Formula & Symmetry & System & Method & Result \\
\hline
Ti$_6$PdSb$_2$ & P31m, no. 157 & - & r2SCAN-L & density of states within about 0.4 eV of the Fermi energy 0.917 states/eV per atom \\
Ti$_2$GaN & P6$_3$/mmc, no. 194 & point defect W$_{Ga}$, 1/8 substitution & r2SCAN meta-GGA & density of states within about 0.4 eV of the Fermi energy 0.426 states/eV per atom \\
Cd$_4$Mg$_3$ZnS$_2$Te$_6$ & Cm, no. 8 & - & PET-OMat-S (machine-learned potential) & heat of formation -0.68 eV/atom \\
InAl$_3$As$_3$Sb(11$\bar{2}$0) surface & R3m, no. 160 & film 6.3 angstroms in thickness & r2SCAN meta-GGA & E$_{vac}$ − E$_{CBM}$ 4.79 eV \\